Calculated properties

* InGaZnO4 in the amorphous state, O atom (bonded to 3 In and 1 Zn; to 2 In and 2 Zn without the defect; 2.92 Å from the defect) at an O vacancy holding one H (charge -1; as H on metal; the missing O was bonded to 2 In, 1 Ga and 1 Zn; nearest metals In at 1.6 Å, In at 2.0 Å, Zn at 2.2 Å, Ga at 3.3 Å and Ga at 3.4 Å): DFT-r2SCAN (remark: such values missed their lab check; a learned potential made the glass; metals trap two of the electrons, and in HSE06 such forms are almost never as stable as charge +1) quadrupole coupling C_Q of ¹⁷O -2.37 MHz, field-gradient asymmetry η 0.57